Simulation summary

Q: What does r2SCAN meta-GGA give for Al1 Mn10 N20 Si9 (P1, No. 1)?
A: The volume per atom is 10.6 Å³ per atom.